Computed values

Within hybrid DFT (HSE06), interstitial O near the interface of SiO2 on Si(001) (model 3) (0.1 Å into the Si from interface 1, bonded to 2 Si at charge 0, bonded to 2 Si at charge -2) (remark: one site in one model; one charge is only metastable; its rebonding leaves an atom further out short of a bond; this method missed its lab check) is found to have an ε(0/-2) − E_VBM, a-SiO2 of 5.88 eV and a CTL (0/-2) depth below the a-SiO2 CBM of 1.59 eV.